* orthorhombic MnCo₃NiAl₄ [#65]: r²SCAN formation energy -0.5 eV/atom
* orthorhombic BaZn₄O₅ [#31]: r²SCAN formation energy -1.9 eV/atom
* monoclinic CsSbO₂ [#15]: r²SCAN net spin moment 0.0 Bohr magnetons per atom
* triclinic MgCuZn₃ [#1]: PBEsol formation energy -0.1 eV/atom
* triclinic CuPt₂ScO₆ [#2]: r²SCAN formation energy -1.4 eV/atom
* SrB4O7 [Pnma]: HSE06 net spin moment 0.0 Bohr magnetons per atom
* triclinic Mg₃Al₃N₅ [#1]: DD-RSH-CAM theoretical DD-RSH-CAM direct–fundamental gap difference E_g,dir − E_g 0.04 eV
* hexagonal V₅Os₃B₁₂ [#187], (101̄3) surface plane: r²SCAN E_surf 3.1 J/m^2